First-principles data

According to r2SCAN+rVV10, monoclinic ZrO2, space group P21/c, with La on 6.25% and Ta on 6.25% of cation sites (coherent with the (001) plane of the polar phase at -2% biaxial strain, in its own most stable orientation, one SQS supercell (Zr28La2Ta2O64)) has an average effective coordination number of O of 3.3 and a mean O bond length of 2.123 Å.
At the r2SCAN+rVV10 level, tetragonal P42/nmc Hf0.5Zr0.5O2 with Ce substituting 6.25% of the cations (coherent with the (001) plane of the polar phase at -1% biaxial strain, in its own most stable orientation, one SQS supercell (Hf15Zr15Ce2O64)) shows an average effective coordination number of O of 3.3 and a mean O bond length of 2.152 Å.
According to r2SCAN+rVV10, Hf0.5Zr0.5O2 (Pca2₁) doped with Ti at 25% of the cation sublattice (unstressed, disorder represented by a single Hf12Zr12Ti8O64 quasirandom cell) has an average effective coordination number of O of 3.2 and a mean O bond length of 2.091 Å.
At the r2SCAN+rVV10 level, t-Hf0.5Zr0.5O2:Gd (P42/nmc) with 6.25% Gd on the cation sublattice and 1.56% charge-compensating V_O on the O sublattice (coherent with the (111) plane of the polar phase at 0% biaxial strain, in its own most stable orientation, one SQS supercell (Hf15Zr15Gd2O63)) (remark: the tetragonal cell is distorted, and is tetragonal only on average) shows an average effective coordination number of O of 3.4 and a mean O bond length of 2.154 Å.